DFT (r2SCAN) run on Ca₂Ni₃P₄ (space group P4̄m2) finished: magnetic moment per atom = 0.00 Bohr magnetons per atom
DFT (r2SCAN) run on Cu₂ZnCl₄ (space group I4̄2m) finished: magnetic moment per atom = 0.00 Bohr magnetons per atom